rhombohedral Li2OsCl6 in R-3, rhombohedral, atomically thin sheet, 1-layer slab by DFT (r2SCAN) -> magnetization M 0.2 μ_B/atom
tetragonal SrLaRh5As2 in P4/mmm, tetragonal, Zr-on-La substitution, 1/4 substitution by vdW-DF-cx (remark: doubtful: it includes the strain energy of another functional's geometry) -> energy of substitution -1.1 eV
orthorhombic Ag3AuS2 in Ibam, orthorhombic by r2SCAN+D3(BJ)-ATM (remark: doubtful: it relaxed to a cell whose proportions differ from the given one's by over 8%) -> electron effective mass 0.25 m₀
orthorhombic Y2Ni2Ga in Immm, orthorhombic by MACE-MPA-0 (machine-learned potential) -> volume 19 Å3/atom
monoclinic Sr2ScBiO6 in P21/c, monoclinic by DFT-PBEsol -> bulk modulus 137 GPa
trigonal Zr3TiAs4 in P3m1, trigonal, neutral As vacancy (site 2 of 4), supercell of 32 atoms by hybrid DFT (HSE06) -> electronic density of states near the Fermi level (within about 0.4 eV) 0.369 states/eV per atom
Mg2SeTe in P3m1, (11-20) surface, 13.2 Å film by DFT (r2SCAN) -> E_vac − E_CBM 3.1 eV
tetragonal HfCuGeSi in P4/nmm, tetragonal, neutral Hf self-interstitial, pure-element reservoirs, 32-atom supercell by SevenNet-l3i5 (machine-learned potential) -> defect formation energy 2.9 eV